First-principles data

RPBE//r2SCAN+rVV10 run on initially bare Al(111), after adsorbing 7.3 Br per nm², removal of one surface atom as AlBr(g), 0.83 nm² cell (remark: not checked against measurements; a rebuilt layer, which a real surface needn't reach; an upper bound) finished: removal energy (at the easiest site found, with any ligands taken from the surface) = 1.94 eV
PW6B95-D3(BJ)//ωB97X-D3(BJ) run on gas-phase reaction between MoF₆ and CH₃ yielding MoF₅ and CH₃F by abstraction (remark: the same calculation in ωB97M-V missed its lab check on transition metals' reaction enthalpies) finished: reaction enthalpy at 298 K = -113.7 kJ/mol
DD-PBE0 run on H interstitial defect in amorphous In₂O₃, sample average, E_F set to the CBM, μ = ½E(H₂) (remark: a learned potential made the glass; not checked against measurements) finished: formation energy at the most stable site (charge +1) = -1.41 eV, formation energy at the most stable site (charge -1, counting only the hydride at -1) = 0.81 eV
ωB97M-V without VV10//ωB97X-D3(BJ) run on gaseous Si(NMe2)3(OMe), name: tris(dimethylamino)(methoxy)silane (remark: not checked against measurements) finished: mean static electronic polarizability = 20.9 Å³
r2SCAN+rVV10 run on Si(100)-(2×1), with one OH and one H on each dimer, and every OH on the same side of the row, surface Si atom (bonded to H and 2 Si, and to Sn of the adsorbate; 1.5 Å below the adsorbate-free surface's top heavy atom) beside reacted Sn(NMe2)4 (split into C6H19N3Sn (with H from the slab, on Si) and C2H6N (on Si)), coverage 0.85 per nm² (remark: other products may be lower) finished: bond length Si-H = 1.50 Å, shortest bond length Si-Si = 2.36 Å, longest bond length Si-Si = 2.37 Å, bond length Si-Sn (to the adsorbate) = 2.63 Å
r2SCAN+rVV10 run on carbon-bridged OSG (SiCOH) with bridging CH₂:O = 1:3 (model Si₃₂C₁₆O₄₈H₃₂), reaction Si-O + HCl → Si-Cl + H-O of one molecule with one Si-O bond, in the pre-reaction complex at one 1.63 Å bond selected for its low-energy transition state, attacked Si coordinated to 2 O and 2 C, leaving O to 2 Si at 134° to that bond (remark: the glass is a bond-switching model) finished: distance from the attacked Si to the leaving O = 1.63 Å, distance from the attacked Si to the molecule's Cl = 5.24 Å, distance from the molecule's Cl to the transferred H = 1.30 Å, distance from the leaving O to the transferred H = 4.05 Å
RPBE ΔSCF on r2SCAN+rVV10 geometries run on clean NiAl(110), O atom (bonded to C and Si, and to Al of the surface) of intact adsorbed SiMe3(OMe), adsorbed at an areal density of 1.08/nm² (remark: not checked against measurements; the hole is probably overscreened in this small cell) finished: core-level O 1s binding-energy shift (relative to O bonded to C and Si in gaseous SiMe3(OMe), after adding the adsorbate-free surface's work function) = 0.19 eV
DFT (r2SCAN) run on InAuCa [Pnma, #62], after r2SCAN structural relaxation, unit cell with b < a < c finished: ballistic conductance per area (across the (111) plane) = 0.370 ×10¹⁵ S/m²